DFT results

| Compound | Space group | Theory | Ionization potential [eV] |
|---|---|---|---|
| Mg₆Se₅S (1 3 1) | #12 | r2SCAN | 5.6 |